La2AuZn (P4/mmm), biaxial ε∥ = +0.8%, (001) plane by PET-OMat-S (machine-learned potential) => V/N 26.9 Å3/atom